- pristine Ru(0001) compared to a-SiO<sub>2</sub> with a surface OH density of 4.1 per nm², initial uptake of (2,4-dimethylpentadienyl)(ethylcyclopentadienyl)ruthenium after the inhibitor trimethoxy(propyl)silane (100 Pa; a layer with a one-molecule gap in each cell wherever it stays), precursor at 10 Pa: transition-state theory on r2SCAN+rVV10 (no better than guessing on published processes) (remark: this method missed its lab check on sticking probabilities; first steps on ideal surfaces, not a film's selectivity; one patch of a glass that a learned potential made; the slab has a lower form; this approach missed its lab check on selectivity; uptake on SiO2 is rough) log10 of the ratio of the uptake rate on Ru(0001) to that on SiO<sub>2</sub> at 250 °C 7.1, log10 of the ratio of the uptake rate on Ru(0001) to that on SiO<sub>2</sub> at 350 °C 5.8